crystal; symmetry; theory; crystal density [g/cm3]; mean distance to the closest neighbouring atom [Å]; lattice parameter a [Å]; c [Å]; mean distance between the Ag site and its first-shell neighbors [Å]
HfAg4S4; I-42m, No. 121; PBE; 5.759; 2.506; 6.116; 11.38; 2.659